DFT results

| formula | case | functional | remark | ΔE_sub of O relative to the most stable O state there [eV] | energy of interstitial O above the most favourable O configuration there [eV] |
|---|---|---|---|---|---|
| oxygen diffusion along the Σ11 (113)[1-10] symmetric tilt grain boundary in face-centered cubic silver | - | r2SCAN meta-GGA | this method missed its lab check | 0.68 | 0.00 |
| O diffusion along the coincidence interface of Ru(0001) with TiN(001) | matched at 16:11 surface cells, rotated by 4.3°, TiN strained by 3.1% and -0.2% | DFT (PBEsol) | the same calculation in r2SCAN missed its lab check; an idealized interface | 0.00 | 0.30 |
| O diffusion along the (10-11)[1-210] symmetric tilt grain boundary in hcp Ti | - | RPBE | the same calculation in r2SCAN missed its lab check | 1.78 | 0.00 |